Simulation summary

crystal	symmetry	theory	remark	formation energy per atom [eV atom⁻¹]	expt.
tetragonal NaInPbO$_{4}$	I$\bar{4}$	GGA-PBEsol	-	-1.12	-
cubic Mg$_{2}$NiPd	Fm$\bar{3}$m	PET-OMat-S (machine-learned potential)	-	-0.42	-
orthorhombic ordered Ga$_{0.25}$Al$_{0.75}$P$_{0.75}$Sb$_{0.25}$	Pmm2	r²SCAN	-	-0.51	-
YTaAs	I4/mmm	GGA-PBEsol	-	-0.88	-
LuNbS2O2	C2	SCAN+rVV10	doubtful: it includes the strain energy of another functional's geometry	-2.38	-
triclinic Ag2Cd2In2TeSe5	P1, No. 1	PET-OMat-S (machine-learned potential)	-	-0.45	-
orthorhombic Ba$_{2}$CoO$_{3}$	Immm	BEEF-vdW	-	-2.11	-
tetragonal TiRhAl$_{2}$	P4/mmm	MS2	doubtful: it includes the strain energy of another functional's geometry	-0.72	-
cubic MgLaCu$_{2}$	Fm$\bar{3}$m	HSE	-	-0.17	-
RbK2H2F	I4/mmm	RPA@r2SCAN	-	-1.15	-
hexagonal RbY$_{2}$TlSe$_{4}$	P$\bar{6}$m2	PET-MAD-S 1.6 (machine-learned potential)	-	-1.84	-
monoclinic Sc$_{3}$BiSe$_{4}$Te$_{2}$	Cm	rVV10	-	-1.20	-
ZrSn2S3Se3	P3m1	rVV10	-	-0.73	-
rhombohedral Ge$_{4}$As$_{7}$N	R3	vdW-DF-cx	doubtful: it includes the strain energy of another functional's geometry	0.19	-
rhombohedral Ti$_{2}$SiN	R3m	GGA-PBEsol	-	-1.35	-
Mn2FeCo3Si6	C2/m	LDA	doubtful: it includes the strain energy of another functional's geometry	-0.62	-
Cu3YAl2O6	C2/m	r²SCAN	-	-2.35	-
hexagonal Nb$_{5}$CN$_{4}$	P$\bar{6}$m2	TM	doubtful: it includes the strain energy of another functional's geometry	-1.10	-
La2Ge2S3OCl2	Pm	MACE-MPA-0 (machine-learned potential)	-	-1.70	-
cubic CaLaAuIn	F$\bar{4}$3m	SOGGA	-	-0.57	-
TiCoAl2	P4/mmm	PET-OMat-S (machine-learned potential)	-	-0.50	-
BeCdZn2Te4	Cm	r²SCAN	-	-0.51	-
orthorhombic Sc$_{2}$HfO	Cmmm	HSE	-	-1.48	-
rhombohedral ordered In$_{0.2}$Ga$_{0.8}$Sb$_{0.6}$As$_{0.4}$	R3m	LDA	-	-0.15	-
hexagonal RbCuSe	P$\bar{6}$m2	HSE	-	-0.81	-
trigonal LuMn$_{2}$Sb$_{2}$	P$\bar{3}$m1	r²SCAN	-	-0.49	-
tetragonal NaInTe$_{2}$	I$\bar{4}$2d	r²SCAN	-	-0.75	-
β-divanadium nitride	-	LDA	doubtful: it includes the strain energy of another functional's geometry	-1.43	formation enthalpy = -264.5 kJ/mol (298 K)
Ba2RuTlO6	Fm-3m	HSE	not the ground state	-1.71	-
rhombohedral LaScSbTe	R3m	r²SCAN	-	-1.47	-
tetragonal Ta$_{2}$Pt$_{3}$	I4/mmm	HSE	-	-0.73	-
Nb2CoPd3	C2	RPA@PBEsol	doubtful: it includes the strain energy of another functional's geometry	-0.31	-